DFT results

Q: What does PBEsol on rescaled r²SCAN geometries give for cleavage fracture on a (100) plane decorated with Li_Cu substitutional defects in cubic Cu in No. 225 (3.92 Li atoms/nm² (1 per 4 primitive surface cells), charge-neutral supercell, cleaved between atomic layers 1.79 Å apart) (remark: the same calculation in r2SCAN missed its lab check)?
A: The change in the relaxed work of separation per Li atom (its segregation energy from the crystal to the new surface, negative if it embrittles) is -0.64 eV and the relative change in the relaxed work of separation (from the pure crystal's) is -11.1 %.